Q: What does r²SCAN give for a F_N-F_N pair in GaN (C1 geometry, q = +2)?
A: The ⟨d(F–Ga)⟩ (2 neighbors, defect F with the smaller minimum F–Ga distance) is 2.045 Å, the ⟨d(F–Ga)⟩ (2 neighbors, defect F with the larger minimum F–Ga distance) is 2.083 Å and the total spin moment m_spin is 0 Bohr magnetons.